DFT results

## ordered GaTe0.25Se0.25S0.5, nanosheet
BLYP results
electron band mass: 0.18 mₑ

## TaNbO5 [Pm], -1% biaxial strain in the (001) plane
DFT-PBEsol results
electron band mass: 0.72 mₑ

## Sb4S4BrI3 [Pm], +1% uniaxial strain along [001]
PBE+D3(BJ) results
electron band mass: 0.35 mₑ

## ordered Cd0.5Zn0.5SiO3 [R3]
DFT-PBEsol results
electron band mass: 0.32 mₑ

## ordered K0.5Cs0.5Cl0.5I0.5 [P4/mmm], under an applied pressure of 2 GPa
DFT-PBE results
electron band mass: 0.40 mₑ

## SrPbHf2O6 [Fm-3m]
SCAN results
electron band mass: 0.37 mₑ

## ordered Hf0.25Zr0.25Ti0.5O2 [Pm], biaxially strained by +1.6% in the (001) plane
PBE+U results
electron band mass: 1.01 mₑ

## ordered LiTa0.5Nb0.5O3 [R-3], uniaxial strain ε = -0.5% along [11-20]
DFT-PBEsol results
remark: doubtful: the result may have an error that comes from the set-up or the analysis
electron band mass: 0.60 mₑ